Computed values

DFT-PBEsol predicts that a sheet of ZrNBr (biaxially strained in plane by +2%) has an ionization potential of 6.5 eV.
HSE06@PBE gives SiGe2N4 in P21/m, No. 11 (shear strain of +1.5% between the [001] and [010] directions) a calculated band gap of 4.1 eV.
DFT-PBE predicts that ordered Ga0.75Al0.25N in P3m1, No. 156 (under 5 GPa) has a calculated band gap of 2.2 eV. In the lab, Ga0.75Al0.25N (alloy, amorphous) shows an optical gap of 4.1 eV (film, from transmission cutoff near 300 nm, UV-visible transmission).
DFT (r2SCAN) gives InGa3As2Sb2 in Cmm2 (+2% biaxial strain in the (001) plane, other dimensions held) a calculated band gap of 0.0 eV.
GLLB-SC predicts that NaCl has a mean electron effective mass of 0.46 electron masses.
MACE-MPA-0 (machine-learned potential) gives In2Ga3P2As3 in Cm a bulk modulus of 63 GPa.
PBE+D3(BJ) gives CdI2-type HfSe2 (under 4 GPa) a lowest optical phonon at the zone centre (negative if imaginary) of 109.2 cm⁻¹.
SevenNet-0 (machine-learned potential) gives CdZnS2 in P3m1 a volume of 23 Å³ per atom.
DFT-PBE gives WTiO4 in Cmmm, No. 65 (uniaxial strain ∥ [100]: +4.5%) a density of states within about 0.2 eV of the Fermi level of 0.648 states/eV per atom, an energy relative to the unstrained cell of 31.31 meV/atom and a uniaxial stress, positive in tension of 19.89 GPa.
HSE06@PBE predicts that AlB3N3P in Cm, No. 8 (ε_biax = +3% in the (001) plane, all other strains zero) has a calculated smallest direct gap of 2.390 eV.
DFT-PBEsol gives Pb3GeTe4 in P4/mmm, No. 123 a formation energy of -0.3 eV per atom.
DFT-PBE predicts that a sheet of In6Se5S (remark: doubtful) has a hole mass (harmonic mean over directions) of 6.213 m_e.
DFT-PBE gives GaAlO3 in R32 (on the lattice of InAlO3) a shear modulus (Hill average) of 52.36 GPa, a Young's modulus (Hill average) of 134.6 GPa, an elastic constant C11 of 201.6 GPa, an elastic constant C12 of 92.63 GPa and an elastic constant C13 of 24.76 GPa.
rSCAN predicts that ordered Zr0.25Ti0.75Si in Cmc21, No. 36 has a calculated band gap of 0.0 eV.
DFT-PBEsol gives GaSb a bulk modulus of 51 GPa. When GaSb (F-43m) is measured, the bulk modulus is 56.3 GPa (zincblende).
r2SCAN+rVV10 gives WSnS4 in P-6m2, No. 187 a formation energy of -0.5 eV per atom.